ωB97X-D3(BJ) run on transition state of the gas-phase oxidative addition Ir(acac)(cod) + CH4 → IrH(acac)(CH3)(cod), singlet path; acac: acetylacetonate, cod: 1,5-cyclooctadiene finished: modulus of the imaginary frequency ω‡ = 937 cm⁻¹, overall charge on the first reactant's atoms by Hirshfeld (stockholder) partitioning = 0.02 e
ωB97X-V run on transition state of the gas-phase reaction CoCp(CO) + Si(OH)3(Si(OH)3) → Co(Si(OH)3)2Cp(CO), triplet path, step 1 of 2; second reactant: a molecular model of an oxygen vacancy, which is an Si-Si bond; surface modeled: silica (remark: another of the model's groups binds in the highest saddle, which may lie too low) finished: modulus of the imaginary frequency ω‡ = 70 cm⁻¹, Co–O bond length (additional bond between the reactants) = 2.34 Å, Mayer bond order of the additional Co–O bond between the two reactants = 0.19, overall charge on the first reactant's atoms by Hirshfeld (stockholder) partitioning = -0.05 e, net spin population on the first reactant fragment = 1.88
ωB97X-D3(BJ) run on transition state of the gas-phase reaction MoH2Cp2 + SiH(NH2)3 → MoH3Cp + Si(NH2)3(cyclo[CHCHCHCHCH]), singlet path; second reactant: a molecular model of a hydride on nitride; surface modeled: silicon nitride (remark: another of the model's groups binds in the highest saddle, which may lie too low) finished: modulus of the imaginary frequency ω‡ = 165 cm⁻¹, Mo–Si bond length (additional bond between the reactants) = 2.60 Å, Mayer bond order of the additional Mo–Si bond between the two reactants = 0.41, Mo–N bond length (additional bond between the reactants) = 2.24 Å, Mayer bond order of the additional Mo–N bond between the two reactants = 0.43, overall charge on the first reactant's atoms by Hirshfeld (stockholder) partitioning = -0.15 e
ωB97X-D3(BJ) run on the transition state of the gas-phase ligand exchange Ir(Me-amd)(CO)2 + SiH3N(CH3)2 → Ir(N(CH3)2)(CO)2 + SiH3N(C(CH3)(NCH3))(CH3), singlet path, step 1 of 2; Me-amd: N,N'-dimethylacetamidinate finished: modulus of the imaginary frequency ω‡ = 56 cm⁻¹, overall charge on the first reactant's atoms by Hirshfeld (stockholder) partitioning = -0.09 e
ωB97X-D3(BJ) run on gas-phase protolysis transition state [RuF5···CH3CH(CH3)OH]‡ leading to Ru(CH3CH(CH3)O)F4 + HF, quartet pathway finished: modulus of the imaginary frequency ω‡ = 389 cm⁻¹, overall charge on the first reactant's atoms by Hirshfeld (stockholder) partitioning = -0.11 e, net spin population on the first reactant fragment = 2.85
ωB97X-D3(BJ) run on transition state of the gas-phase ligand exchange Ta((CH3)3CN)(N(CH3)2)3 + BH3 → TaH((CH3)3CN)(N(CH3)2)2 + BH2N(CH3)2, reaction step 2 of 2 on the singlet potential energy surface finished: modulus of the imaginary frequency ω‡ = 98 cm⁻¹, Ta–B bond length (additional bond between the reactants) = 3.06 Å, Mayer bond order of the additional Ta–B bond between the two reactants = 0.16, overall charge on the first reactant's atoms by Hirshfeld (stockholder) partitioning = 0.20 e
ωB97X-D3(BJ) run on the transition state of the gas-phase silylation Cu(dmap)2 + SiHCl3 → Cu(SiCl3)(dmap) + Hdmap, doublet path, step 1 of 2; Hdmap: 1-dimethylamino-2-propanol, dmap: 1-dimethylamino-2-propoxide finished: modulus of the imaginary frequency ω‡ = 1371 cm⁻¹, overall charge on the first reactant's atoms by Hirshfeld (stockholder) partitioning = 0.28 e, net spin population on the first reactant fragment = 1.00
ωB97X-D3(BJ) run on GaF3 + CH3SH → Ga(CH3S)F2 + HF TS (protolysis, gas phase), via the spin-singlet route finished: modulus of the imaginary frequency ω‡ = 813 cm⁻¹, overall charge on the first reactant's atoms by Hirshfeld (stockholder) partitioning = -0.20 e
ωB97X-D3(BJ) run on SiCl4 + CH3C(O)OH → SiCl3OC(CH3)(O) + HCl TS (protolysis, gas phase), via the spin-singlet route finished: modulus of the imaginary frequency ω‡ = 226 cm⁻¹, overall charge on the first reactant's atoms by Hirshfeld (stockholder) partitioning = -0.24 e
ωB97X-D3(BJ) run on the transition state of the gas-phase reaction MoH2Cp2 + cyclo[NHSiH2NHSiH2] → MoH(cyclo[NSiH2NHSiH2])Cp2 + H2, singlet path; second reactant: a molecular model of a silazane ring of two Si; surface modeled: silicon nitride finished: modulus of the imaginary frequency ω‡ = 1148 cm⁻¹, Mo–H bond length (additional bond between the reactants) = 1.90 Å, Mayer bond order of the additional Mo–H bond between the two reactants = 0.27, overall charge on the first reactant's atoms by Hirshfeld (stockholder) partitioning = 0.17 e
ωB97X-D3(BJ) run on gas-phase oxidative-addition TS for RhH(CO)3 + N2H4 → RhH(NH2)2(CO)3, via the spin-singlet route (remark: spin-contaminated) finished: modulus of the imaginary frequency ω‡ = 672 cm⁻¹, overall charge on the first reactant's atoms by Hirshfeld (stockholder) partitioning = -0.01 e, magnitude of the net spin population on the first reactant's atoms = 0.29
ωB97X-D3(BJ) run on transition state of the gas-phase protolysis TiCp(OH)2Cl + H2O → TiCp(OH)3 + HCl, via the spin-singlet route finished: modulus of the imaginary frequency ω‡ = 107 cm⁻¹, overall charge on the first reactant's atoms by Hirshfeld (stockholder) partitioning = -0.11 e